Computed values

compound & system & functional & remark & E$_{a}$ for the wall step through the defect, easier direction [eV] & barrier to the wall stepping through the defect in the less favourable direction [eV] & overall barrier to wall passage through the defect, lower-barrier direction [eV] & highest overall energy barrier for domain-wall motion past the defect in the harder direction [eV] \\
\hline
Mg_Ti substitutional defect at the 180° DW on (100) in tetragonal BaTiO$_{3}$ & under SrTiO$_{3}$ epitaxial constraint on a and b, charge state -2, defect at (0.5, 0.5, 0.5) in paraelectric-cell coordinates, wall area per defect 65 Å², wall advancing as a flat plane & LDA on r²SCAN+rVV10 geometries & not checked against measurements; the defect partly reverses its neighbours; uncorrected for its images' field, which can attract the wall; may not be converged with the cell's length & 0.148 & 0.148 & 0.414 & 0.415 \\